First-principles data

At the PBE level, SnBaAg₂S₄ (I222, No. 23) shows a mass density of 4.76 g/cm³, an energy above the lowest-energy combination of other phases of -43 meV per atom and a cohesion energy of 3.58 eV/atom. Measurements on it find a density of 5.003 g/cm³ (orthorhombic, single crystal, X-ray density).
At the r2SCAN level, Cs2LiCo3F12 (R-3m) shows an E_form of -2.6 eV/atom.